DFT-PBEsol gives K2GaInO4 in P2/m a formation enthalpy of -1.68 eV per atom. vdW-DF predicts that SrPdO3 in C2/m has a formation enthalpy of -1.75 eV per atom. HSE06+D3(BJ) gives Te4O4Se3S in Cm a formation enthalpy of -0.43 eV per atom. r2SCAN+SOC predicts that intermetallic Mg3Cu2Tl in P4/mmm has a formation enthalpy of -0.05 eV per atom. DFT-HSE06 predicts that Pt3Ni3Ge2Si in P-62m (remark: doubtful: it includes the strain energy of another functional's geometry) has a formation enthalpy of -0.58 eV per atom. DFT-r2SCAN predicts that intermetallic V6Mo3ZnRu2 in Immm has a formation enthalpy of -0.21 eV per atom. DFT-HSE06 gives Na2ThAs2 (sodium thorium arsenide) in P-3m1 a formation enthalpy of -1.00 eV per atom. DFT-r2SCAN predicts that intermetallic Ti3MoWAl in I4/mmm has a formation enthalpy of -0.20 eV per atom. DFT-PBEsol predicts that Rb2BaPtO4 (rubidium barium platinum oxide) in I-4m2 has a formation enthalpy of -1.44 eV per atom. DFT-HSE06 predicts that intermetallic TiIrCoAl in F-43m has a formation enthalpy of -1.05 eV per atom. r2SCAN+D3(BJ)+SOC gives Sb3InSe2S2Te2 in Cm (remark: doubtful: it includes the strain energy of another functional's geometry) a formation enthalpy of -0.34 eV per atom. SevenNet-l3i5 (machine-learned potential) predicts that SrLaAg2Ge2 in P-3m1 has a formation enthalpy of -0.56 eV per atom. vdW-DF3-opt2 predicts that AuGaTeSe in I2_12_12_1 has a formation enthalpy of -0.19 eV per atom. r2SCAN+rVV10 predicts that intermetallic WTaAl2 in Cmmm (remark: doubtful: it includes the strain energy of another functional's geometry) has a formation enthalpy of -0.08 eV per atom. r2SCAN+rVV10 predicts that intermetallic Cr2IrAu5 in I4/mmm has a formation enthalpy of 0.03 eV per atom. DFT-r2SCAN gives intermetallic ScPt6Zn in P4/mmm a formation enthalpy of -0.76 eV per atom.